- initially bare Si0.5Ge0.5(100), with buckled dimers (p(2×2)), after adsorbing 8.2 F per nm², 1.23 nm² cell: r2SCAN+rVV10 (remark: a rebuilt layer, which a real surface needn't reach; from a provisional projection; one random arrangement of the alloy) mean ICOHP before surface modification of the Si–Ge and Si–Si backbonds that stay unbroken (surface Si that binds 2 of the added F atoms) -5.50 eV, mean ICOHP of the unbroken Si–Ge and Si–Si backbonds after surface modification (surface Si bound to 2 of the added F atoms) -5.68 eV